Simulation summary

crystal  symmetry  case  functional  remark  result  measured
Ti2GeSi3  C2  (100) surface, 4.2 Å film  DFT (r2SCAN)  -  work function 4.27 eV  -
beta-lead monoxide  Pbcm  2D form, N = 3 layers  PBE+D3(BJ)  -  ionization potential 4.69 eV  -
SiGe  I-4m2  -  DFT-PBEsol  -  theoretical widest gap near the Fermi level 0.370 eV; theoretical gap between filled and empty levels 0.370 eV  Si0.5Ge0.5 (alloy, amorphous): optical gap 1.43 eV (film, hydrogenated a-Si,Ge:H, about 50 at.% Ge, magnetron sputtered, Tauc plot)
NbW3C4  Imm2  (100) surface, 7.4 Å slab  DFT-PBE  -  density of states within about 0.2 eV of the Fermi level 0.573 states/eV per atom  -
Sc5AlN6  C2/m  C substituting for N (next to 6 Sc), 1-in-12 replacement  SevenNet-0 (machine-learned potential)  -  substitution energy 3.53 eV  -
ScNbSiGe  Pmc21  -  DFT-PBE  doubtful: it includes the strain energy of another functional's geometry  formation energy -0.61 eV per atom  -
beryllium chloride (BeCl2)  P-3m1  2D form, N = 2 layers  DFT (LDA)  -  theoretical smallest direct gap 6.095 eV  -
Pd2Ni3  I4/mmm  -  SevenNet-l3i5 (machine-learned potential)  doubtful: it relaxed to a cell whose proportions differ from the given one's by over 8%  elastic constant C44 47.91 GPa  -